Compound & Space group & Case & Theory & Remark & Result \\
\hline
germanium & - & Si$_\text{Ge}$-O$_\text{i}$ associate, at the measured lattice, charge 0, Cs symmetry, local vibrational mode: the 3rd highest of 4, mainly a stretch of Ge-Si & r²SCAN & - & ²⁸Si→³⁰Si isotope shift of the harmonic frequency for the defect's Si atom -11.1 cm⁻¹ \\
monoclinic HfO2 & P21/c & Si on Hf's site next to Ta on Hf's site, charge 0, C1 symmetry, local vibrational mode: the highest of 2, mainly a stretch of O-Si & r²SCAN & its lab check passed, but had no case like this & ²⁸Si→³⁰Si isotope shift of the harmonic frequency for the defect's Si atom -4.2 cm⁻¹; Δω$_{harm}$ (¹⁶O → ¹⁸O at an O site 1.67 Å from the defect Si) -32.8 cm⁻¹ \\
gallium(III) nitride & - & B$_\text{Ga}$-S$_\text{N}$ associate, charge +1, Cs symmetry, local vibrational mode: the 3rd highest of 8 & r²SCAN & may lie within the host's longitudinal optical band & Δω$_{harm}$ (¹¹B→¹⁰B at defect B) 10.7 cm⁻¹ \\
2H-tungsten disulphide & - & C$_\text{S}$-V$_\text{W}$ associate, 2H polytype, at the measured lattice, charge 0, C1 symmetry, local vibrational mode: the 2nd highest of 6, mainly a stretch of S-C & r²SCAN & - & harmonic isotopic shift Δν relative to ¹²C on ¹³C labeling of the defect's C atom -25.0 cm⁻¹; harmonic isotope shift for ³²S → ³⁴S at an S atom 1.79 Å from the defect's C -3.1 cm⁻¹ \\
carbon & Fd$\bar{3}$m, No. 227 & Ge$_\text{C}$-O$_\text{C}$ associate, charge -2, Cs symmetry, local vibrational mode: the only one found about its light atoms, mainly a stretch of C-O & r²SCAN & - & harmonic ¹⁶O → ¹⁸O isotope shift for the defect O atom -46.6 cm⁻¹; ¹²C→¹³C isotope shift of the harmonic frequency for one C atom 1.26 Å from the defect's O -30.3 cm⁻¹ \\
zinc blende ZnS & - & Al$_\text{Zn}$-H$_\text{i}$ associate, charge 0, C3v symmetry, local vibrational mode: the 2nd highest of 5, a bend or wag of H across its bond to Al, 2-fold degenerate & r²SCAN & - & Δω$_{harm}$ (H→D at the defect) -255.0 cm⁻¹; H/D wavenumber ratio in the harmonic approximation on deuteration of the defect 1.392 \\
zinc(II) selenide & - & Li$_\text{Zn}$ center, charge -1, Td symmetry, local vibrational mode: the only one, 3-fold degenerate & r²SCAN & - & harmonic isotope shift for ⁷Li → ⁶Li substitution at the defect Li site 28.8 cm⁻¹ \\
hafnon (hafnium orthosilicate) & - & N$_\text{O}$-P$_\text{Si}$ associate, charge 0, Cs symmetry, local vibrational mode: the highest of 2, mainly a stretch of P-N & r²SCAN & its lab check passed, but had no case like this & Δω$_{harm}$ (¹⁴N → ¹⁵N at the defect N) -26.1 cm⁻¹ \\